Computed values

According to CCSD(T)//ωB97X-D3(BJ), the gas-phase dissociative ionization e⁻ + SbCl2(NEt2) → SbCl2 + NEt2⁺ (rearranged) + 2 e⁻ (remark: not checked against measurements) has a thermochemical onset at 0 K of 7.59 eV.
At the CCSD(T)//ωB97X-D3(BJ) level, the gas-phase dissociative ionization e⁻ + CrCpF → CrF⁺ + Cp + 2 e⁻ (remark: not checked against measurements) shows a thermochemical onset at 0 K of 11.43 eV.
According to B2GP-PLYP-D3(BJ)//ωB97X-D3(BJ), the gas-phase dissociative ionization e⁻ + SbCl2(OSiMe3) → SbCl(OSiMe3) + Cl⁺ + 2 e⁻ (remark: not checked against measurements) has a thermochemical onset at 0 K of 16.38 eV.
At the r2SCAN-D4//ωB97X-D3(BJ) level, the gas-phase dissociative ionization e⁻ + TeMe(NHtBu) → Te(NHtBu) + CH3⁺ + 2 e⁻ (remark: not checked against measurements) shows a thermochemical onset at 0 K of 12.07 eV.
According to B2GP-PLYP-D3(BJ)//ωB97X-D3(BJ), the gas-phase dissociative ionization e⁻ + Ti(NCO)(NMe2)3 → Ti(NCO)(NMe2)2 + NMe2⁺ (rearranged) + 2 e⁻ (remark: not checked against measurements) has a thermochemical onset at 0 K of 9.38 eV.
According to ωB97M-V//ωB97X-D3(BJ), the gas-phase dissociative electron attachment e⁻ + Fe(CO)4(PF3) → Fe(CO)4 + PF3⁻ (remark: not checked against measurements; the double hybrid and the other functionals disagree; a ground state's spin is unsure) has a thermochemical onset at 0 K of 1.77 eV.
According to ωB97M-V//ωB97X-D3(BJ), the gas-phase dissociative electron attachment e⁻ + NiCl2(NCMe) → NiCl(NCMe)⁻ (rearranged) + Cl (NCMe: acetonitrile) (remark: not checked against measurements; unsure, as CCSD(T) disagrees; the double hybrid and the other functionals disagree) has a thermochemical onset at 0 K of 1.90 eV.
At the ωB97M-V//ωB97X-D3(BJ) level, the gas-phase dissociative ionization of W(CO)4(py) forming pyridine⁺ and neutral W(CO)4 plus 2 e⁻ (py: pyridine) (remark: not checked against measurements) shows a thermochemical onset at 0 K of 10.84 eV.
According to ωB97M-V//ωB97X-D3(BJ), the gas-phase dissociative ionization e⁻ + Ti(NMe2)3(O2CH) → Ti(NMe2)3⁺ + O2CH + 2 e⁻ (remark: not checked against measurements) has a thermochemical onset at 0 K of 10.69 eV.
At the PBE0-D3(BJ)//ωB97X-D3(BJ) level, the gas-phase dissociative electron attachment e⁻ + PdF(acac) → Pd(acac)⁻ + F (acac: acetylacetonato) (remark: not checked against measurements) shows a thermochemical onset at 0 K of 2.77 eV.
At the B2GP-PLYP-D3(BJ)//ωB97X-D3(BJ) level, the gas-phase dissociative electron attachment e⁻ + MgCp(iPr) → Mg(iPr) + Cp⁻ (remark: not checked against measurements) shows a thermochemical onset at 0 K of 1.74 eV.
According to PBE0-D3(BJ)//ωB97X-D3(BJ), the gas-phase dissociative ionization e⁻ + MgCl(SMe) → MgCl + SMe⁺ (rearranged) + 2 e⁻ (remark: not checked against measurements) has a thermochemical onset at 0 K of 11.04 eV.
At the CCSD(T)//ωB97X-D3(BJ) level, electron-impact ion-pair formation from gas-phase WCl5(OH) yielding WCl5⁺ and OH⁻ (remark: not checked against measurements; some of this molecule's thresholds have a large triples correction) shows a thermochemical onset at 0 K of 9.72 eV.
At the ωB97M-V//ωB97X-D3(BJ) level, the gas-phase dissociative electron attachment e⁻ + MnCp(CO)(N2) → MnCp(CO)⁻ + N2 (remark: not checked against measurements; a ground state's spin is unsure; spin-contaminated) shows a thermochemical onset at 0 K of -0.35 eV.
According to r2SCAN-D4//ωB97X-D3(BJ), the gas-phase dissociative electron attachment e⁻ + AsMe2(OtBu) → AsMe2 + OtBu⁻ (remark: not checked against measurements) has a thermochemical onset at 0 K of 1.20 eV.
According to ωB97M-V//ωB97X-D3(BJ), the gas-phase dissociative ionization e⁻ + InCl2(iPr-amd) → InCl2 + iPr-amd⁺ (rearranged) + 2 e⁻ (iPr-amd: N,N'-diisopropylacetamidinato) (remark: not checked against measurements) has a thermochemical onset at 0 K of 9.20 eV.
At the CCSD(T)//ωB97X-D3(BJ) level, the gas-phase ion-pair formation e⁻ + Ir(NMe2)2 → Ir(NMe2)⁻ + NMe2⁺ (rearranged) + e⁻ (remark: not checked against measurements) shows a thermochemical onset at 0 K of 8.31 eV.
At the PBE0-D3(BJ)//ωB97X-D3(BJ) level, the gas-phase dissociative ionization e⁻ + Cu(acac)(C2Me2) → Cu(acac)⁺ + MeC≡CMe + 2 e⁻ (C2Me2: 2-butyne, acac: acetylacetonato) (remark: not checked against measurements; the double hybrid and the other functionals disagree) shows a thermochemical onset at 0 K of 9.17 eV.
According to ωB97M-V//ωB97X-D3(BJ), the gas-phase dissociative ionization e⁻ + MoCl5(NiPr2) → MoCl4(NiPr2)⁺ + Cl + 2 e⁻ (remark: not checked against measurements; spin-contaminated) has a thermochemical onset at 0 K of 9.22 eV.
According to PBE0-D3(BJ)//ωB97X-D3(BJ), the gas-phase dissociative electron attachment e⁻ + CoCp(vtms) → Co(vtms) + Cp⁻ (vtms: vinyltrimethylsilane) (remark: not checked against measurements; a ground state's spin is unsure) has a thermochemical onset at 0 K of 2.27 eV.
According to CCSD(T)//ωB97X-D3(BJ), the gas-phase dissociative electron attachment e⁻ + ZnMe(iBu) → Zn(iBu) + CH3⁻ (remark: not checked against measurements) has a thermochemical onset at 0 K of 3.11 eV.
At the B2GP-PLYP-D3(BJ)//ωB97X-D3(BJ) level, the gas-phase ion-pair formation e⁻ + Sn(Me-amd)2 → Sn(Me-amd)⁺ + Me-amd⁻ + e⁻ (Me-amd: N,N'-dimethylacetamidinato) (remark: not checked against measurements) shows a thermochemical onset at 0 K of 7.09 eV.
According to PBE0-D3(BJ)//ωB97X-D3(BJ), the gas-phase dissociative electron attachment e⁻ + Y(NMe2)3 → Y(NMe2)2 + NMe2⁻ (remark: not checked against measurements) has a thermochemical onset at 0 K of 2.94 eV.
According to ωB97M-V//ωB97X-D3(BJ), the gas-phase dissociative ionization e⁻ + GeH2(NMe2) → GeH2 + NMe2⁺ (rearranged) + 2 e⁻ (remark: not checked against measurements) has a thermochemical onset at 0 K of 7.76 eV.
At the PBE0-D3(BJ)//ωB97X-D3(BJ) level, the gas-phase ion-pair formation e⁻ + Y(NH2)(OiPr)2 → Y(NH2)(OiPr)⁺ + OiPr⁻ + e⁻ (remark: not checked against measurements) shows a thermochemical onset at 0 K of 8.42 eV.
According to r2SCAN-D4//ωB97X-D3(BJ), the gas-phase ion-pair formation e⁻ + Co(vtms)(CO)2(NO) → Co(vtms)(CO)2⁺ + NO⁻ + e⁻ (vtms: vinyltrimethylsilane) (remark: not checked against measurements) has a thermochemical onset at 0 K of 8.92 eV.
At the B2GP-PLYP-D3(BJ)//ωB97X-D3(BJ) level, the gas-phase dissociative ionization e⁻ + PH(NEtMe)2 → P(NEtMe)2⁺ + H + 2 e⁻ (remark: not checked against measurements) shows a thermochemical onset at 0 K of 8.40 eV.
At the B2GP-PLYP-D3(BJ)//ωB97X-D3(BJ) level, the gas-phase dissociative electron attachment e⁻ + CoCp(C2Me2)(CO) → Co(C2Me2)(CO) + Cp⁻ (C2Me2: 2-butyne) (remark: not checked against measurements; the double hybrid and the other functionals disagree; spin-contaminated; an electronic state is unsure) shows a thermochemical onset at 0 K of 2.93 eV.
At the CCSD(T)//ωB97X-D3(BJ) level, the gas-phase dissociative ionization e⁻ + TeCl(NEt2) → Te(NEt2) + Cl⁺ + 2 e⁻ (remark: not checked against measurements) shows a thermochemical onset at 0 K of 15.62 eV.
At the CCSD(T)//ωB97X-D3(BJ) level, the gas-phase dissociative ionization e⁻ + SbCl3(NHMe2) → SbCl2(NHMe2)⁺ + Cl + 2 e⁻ (remark: not checked against measurements) shows a thermochemical onset at 0 K of 9.54 eV.
According to r2SCAN-D4//ωB97X-D3(BJ), the gas-phase dissociative ionization e⁻ + GeCl3(hfac) → GeCl2(hfac)⁺ + Cl + 2 e⁻ (hfac: hexafluoroacetylacetonato) (remark: not checked against measurements) has a thermochemical onset at 0 K of 10.27 eV.
At the CCSD(T)//ωB97X-D3(BJ) level, the gas-phase ion-pair formation e⁻ + LaCl2(NMe2) → LaCl2⁻ + NMe2⁺ (rearranged) + e⁻ (remark: not checked against measurements) shows a thermochemical onset at 0 K of 8.09 eV.